Computed values

formula, symmetry, method, formation energy [eV per atom]
Ag1 Co1 Sn4, "P4/mmm, No. 123", LDA, -0.07